Calculated properties

## dried amorphous SiO2, with strained, exposed Si and 1.4 free OH per nm², surface Si atom (bonded to 4 O; 1.1 Å below the surface's top heavy atom; one of 8 alike)
r2SCAN+rVV10 results
remark: one small patch, and a learned potential made the glass; the surface is metastable, as it has a lower form
smallest bond length d(Si–O): 1.63 Å
largest bond length d(Si–O): 1.68 Å